| Crystal | Space group | Case | Theory | Result |
|---|---|---|---|---|
| Cu₂SrSb₂ | P4/nmm, no. 129 | Cu(2p) photoemission peak, reference: copper, in space group 225 | DFT-r2SCAN | XPS binding energy referenced to EF 933.07 eV; core-level binding energy shift 0.37 eV; initial-state contribution to the binding energy shift 0.05 eV; core-level shift due to final-state effects 0.32 eV |
| In₂Pt₈As | P4/mmm, no. 123 | In(3d) photoemission peak, reference: indium, in space group 139 | DFT-r2SCAN | XPS binding energy referenced to EF 443.70 eV; core-level binding energy shift -0.20 eV; initial-state contribution to the binding energy shift -0.53 eV; core-level shift due to final-state effects 0.33 eV |
| CuPt₇ | Fm3̄m, no. 225 | Pt(4f) photoemission peak, reference: platinum, in space group 225 | DFT-r2SCAN | XPS binding energy referenced to EF 71.24 eV; core-level binding energy shift 0.17 eV; initial-state contribution to the binding energy shift 0.01 eV; core-level shift due to final-state effects 0.16 eV |
| CrB-type NbB | Cmcm | B 1s core level | DFT-HSE06 | XPS binding energy referenced to EF 187.86 eV |
| A15 Nb₃Te | - | Te(3d5/2) photoemission peak | DFT-HSE06 | XPS binding energy referenced to EF 571.44 eV |
| A15 IrV₃ | - | V(2p) photoemission peak, reference: vanadium, in space group 229 | DFT-r2SCAN | XPS binding energy referenced to EF 512.74 eV; core-level binding energy shift 0.64 eV; initial-state contribution to the binding energy shift 0.56 eV; core-level shift due to final-state effects 0.08 eV |
| ZrS | P4/nmm, no. 129 | Zr(3d) photoemission peak, reference: zirconium, in space group 194 | DFT-r2SCAN | XPS binding energy referenced to EF 179.61 eV; core-level binding energy shift 0.81 eV; initial-state contribution to the binding energy shift 0.99 eV; core-level shift due to final-state effects -0.18 eV |
| RuMo₂B₂ | Pnnm, no. 58 | B(1s) photoemission peak, reference: ZrB2, in space group 191 | DFT-r2SCAN | XPS binding energy referenced to EF 188.24 eV; core-level binding energy shift 0.34 eV; initial-state contribution to the binding energy shift 0.52 eV; core-level shift due to final-state effects -0.18 eV |
| Ni3Sn-type Rh₃Mo | - | Rh(3d) photoemission peak, reference: rhodium, in space group 225 | DFT-r2SCAN | XPS binding energy referenced to EF 307.39 eV; core-level binding energy shift 0.19 eV; initial-state contribution to the binding energy shift 0.12 eV; core-level shift due to final-state effects 0.07 eV |
| In₂BiS₄ | Imma, no. 74 | Bi(4f7/2) photoemission peak | DFT-HSE06 | XPS binding energy referenced to EF 157.64 eV |
| CdHg₃Te₄ | P4̄3m, no. 215 | Cd(3d) photoemission peak, reference: cadmium, in space group 194 | DFT-r2SCAN | XPS binding energy referenced to EF 404.70 eV; core-level binding energy shift -0.50 eV; initial-state contribution to the binding energy shift -0.97 eV; core-level shift due to final-state effects 0.46 eV |
| Mo3S4 | R-3 | S 2p3/2 core level | DFT-HSE06 | XPS binding energy referenced to EF 161.22 eV |
| Ni2In-type InCu₂ | - | Cu(2p) photoemission peak, reference: copper, in space group 225 | DFT-r2SCAN | XPS binding energy referenced to EF 933.48 eV; core-level binding energy shift 0.78 eV; initial-state contribution to the binding energy shift 0.47 eV; core-level shift due to final-state effects 0.31 eV |
| Al₃Mo | C2/m, no. 12 | Al(2p) photoemission peak, reference: aluminium, in space group 225 | DFT-r2SCAN | XPS binding energy referenced to EF 72.53 eV; core-level binding energy shift -0.17 eV; initial-state contribution to the binding energy shift -0.75 eV; core-level shift due to final-state effects 0.59 eV |
| In₃Se₄ | R3̄m, no. 166 | In(3d) photoemission peak, reference: indium, in space group 139 | DFT-r2SCAN | XPS binding energy referenced to EF 444.18 eV; core-level binding energy shift 0.28 eV; initial-state contribution to the binding energy shift 0.30 eV; core-level shift due to final-state effects -0.02 eV |
| L12 Pd₃La | - | Pd(3d) photoemission peak, reference: palladium, in space group 225 | DFT-r2SCAN | XPS binding energy referenced to EF 335.91 eV; core-level binding energy shift 0.83 eV; initial-state contribution to the binding energy shift 0.06 eV; core-level shift due to final-state effects 0.76 eV |
| Ti₄GeSi₇ | P1̄, no. 2 | Si(2p) photoemission peak, reference: silicon, in space group 227 | DFT-r2SCAN | XPS binding energy referenced to EF 99.22 eV; core-level binding energy shift 0.43 eV; initial-state contribution to the binding energy shift 0.81 eV; core-level shift due to final-state effects -0.37 eV |
| delafossite PtCoO₂ | - | Pt(4f7/2) photoemission peak | r²SCAN+U | XPS binding energy referenced to EF 71.80 eV |
| Ta₂Si | I4/mcm, no. 140 | Si(2p3/2) photoemission peak | DFT-HSE06 | XPS binding energy referenced to EF 99.05 eV |
| Rh₃V | Pm3̄m, no. 221 | V(2p) photoemission peak, reference: vanadium, in space group 229 | DFT-r2SCAN | XPS binding energy referenced to EF 513.50 eV; core-level binding energy shift 1.40 eV; initial-state contribution to the binding energy shift 1.52 eV; core-level shift due to final-state effects -0.12 eV |
| AlY₃ | Pm3̄m, no. 221 | Al(2p) photoemission peak, reference: aluminium, in space group 225 | DFT-r2SCAN | XPS binding energy referenced to EF 71.83 eV; core-level binding energy shift -0.87 eV; initial-state contribution to the binding energy shift -0.87 eV; core-level shift due to final-state effects 0.00 eV |
| SrCa2Sn9 | P4/mmm | Ca 2p core level, reference: calcium, in space group 225 | DFT-r2SCAN | XPS binding energy referenced to EF 345.60 eV; core-level binding energy shift -0.60 eV; initial-state contribution to the binding energy shift -0.83 eV; core-level shift due to final-state effects 0.23 eV |
| Y2TaPd9 | P4/mmm | Pd 3d core level, reference: palladium, in space group 225 | DFT-r2SCAN | XPS binding energy referenced to EF 336.36 eV; core-level binding energy shift 1.28 eV; initial-state contribution to the binding energy shift 0.56 eV; core-level shift due to final-state effects 0.72 eV |
| rock-salt ScAs | Fm3̄m, no. 225 | As(3d) photoemission peak, reference: arsenic, in space group 166 | DFT-r2SCAN | XPS binding energy referenced to EF 39.94 eV; core-level binding energy shift -1.76 eV; initial-state contribution to the binding energy shift -2.07 eV; core-level shift due to final-state effects 0.31 eV |
| CuRh2Se4 | Fd-3m | Rh 3d core level, reference: rhodium, in space group 225 | DFT-r2SCAN | XPS binding energy referenced to EF 307.34 eV; core-level binding energy shift 0.14 eV; initial-state contribution to the binding energy shift -0.38 eV; core-level shift due to final-state effects 0.51 eV |
| V5Si3 | I4/mcm | Si 2p core level, reference: silicon, in space group 227 | DFT-r2SCAN | XPS binding energy referenced to EF 98.32 eV; core-level binding energy shift -0.47 eV; initial-state contribution to the binding energy shift -0.27 eV; core-level shift due to final-state effects -0.20 eV |
| TaTiN₂ | P4/mmm, no. 123 | N(1s) photoemission peak, reference: TiN, in space group 225 | DFT-r2SCAN | XPS binding energy referenced to EF 397.90 eV; core-level binding energy shift 0.73 eV; initial-state contribution to the binding energy shift 0.72 eV; core-level shift due to final-state effects 0.01 eV |
| Pd₃Ca₂Ge | R3̄m, no. 166 | Ca(2p3/2) photoemission peak | DFT-HSE06 | XPS binding energy referenced to EF 345.28 eV |
| V₂AlO₄ | I4₁/amd, no. 141 | O(1s) photoemission peak | r²SCAN+U | XPS binding energy referenced to EF 530.62 eV |
| beta-Mn-type Al₂Mo₃C | - | Mo(3d) photoemission peak, reference: molybdenum, in space group 229 | DFT-r2SCAN | XPS binding energy referenced to EF 227.74 eV; core-level binding energy shift -0.16 eV; initial-state contribution to the binding energy shift 0.09 eV; core-level shift due to final-state effects -0.25 eV |
| AgLuSi | P6̄2m, no. 189 | Si(2p) photoemission peak, reference: silicon, in space group 227 | DFT-r2SCAN | XPS binding energy referenced to EF 98.41 eV; core-level binding energy shift -0.38 eV; initial-state contribution to the binding energy shift 0.00 eV; core-level shift due to final-state effects -0.38 eV |
| Nb₂₁S₈ | I4/m, no. 87 | S(2p) photoemission peak, reference: 2H-TaS2, in space group 194 | DFT-r2SCAN | XPS binding energy referenced to EF 163.67 eV; core-level binding energy shift 2.86 eV; initial-state contribution to the binding energy shift 2.71 eV; core-level shift due to final-state effects 0.15 eV |